* AgCuCr2O4 in C2/m: DFT-PBEsol hole conductivity effective mass (directional harmonic mean) 1.239 m_e, maximum site-projected spin moment 2.363 μ_B
* Cd₈S₅Se₃ in P3m1: PBE+D3(BJ) hole conductivity effective mass (directional harmonic mean) 0.332 m_e
* manganese gallium oxide (MnGa₂O₄) in Fd3̄m: PBEsol+U (remark: doubtful) hole conductivity effective mass (directional harmonic mean) 2.756 m_e
* InGaN2 in Pmmn: rev-vdW-DF2 (remark: doubtful: the gap is so narrow that the bands may be inverted) hole conductivity effective mass (directional harmonic mean) 0.111 m_e
* K₂PtC₂ in P3̄m1, +3% strain along the [112̄0] axis, no transverse cell relaxation: DFT-r2SCAN (remark: doubtful) hole conductivity effective mass (directional harmonic mean) 0.470 m_e
* calcium carbonate (CaCO₃) in Pnma, (001) biaxial strain, ε∥ = +1.6%, ε⊥ = 0: DFT-r2SCAN (remark: doubtful) hole conductivity effective mass (directional harmonic mean) 2.939 m_e
* Ge₃Si₁₁ in Imm2, under an applied pressure of 1.5 GPa: GFN1-xTB (tight binding) hole conductivity effective mass (directional harmonic mean) 0.275 m_e
* CdZnSi₂O₆ in R3: DFT-PBEsol (remark: doubtful) hole conductivity effective mass (directional harmonic mean) 1.985 m_e
* silver pyrovanadate (Ag₄V₂O₇) in P3̄m1: DFT-PBE hole conductivity effective mass (directional harmonic mean) 1.866 m_e
* CaPbZr₂O₆ in Amm2, under an applied pressure of 16 GPa: RPBE hole conductivity effective mass (directional harmonic mean) 0.514 m_e
* SnF4 in I4/mmm, at 2 GPa: MS2 (remark: doubtful) hole conductivity effective mass (directional harmonic mean) 3.036 m_e
* Ta₃VO₁₀ in Pm, under an applied pressure of 8 GPa: DFT-PBEsol hole conductivity effective mass (directional harmonic mean) 1.895 m_e